## Bi-doped In2O3 (Ia-3, 9.5×10²⁰ cm⁻³, 3.12% of In sites substituted), ordered array of neutral impurities, 6 nearest-neighbor O, pure host's r2SCAN lattice, local symmetry -3, spin-orbit coupling neglected
HSE06 on r2SCAN geometries results
remark: not checked against measurements; another form is close in energy, and other methods may prefer it
theoretical mean energy of the Bi s in-gap level relative to the valence band maximum: 1.23 eV
theoretical bottom of the Bi s level in the gap, above the valence band edge: 1.22 eV
theoretical Bi s in-gap band maximum above the valence-band maximum: 1.24 eV
filling of the Bi s level in the gap: 100 %
percentage of the Bi s defect level within the gap projected onto Bi: 27 %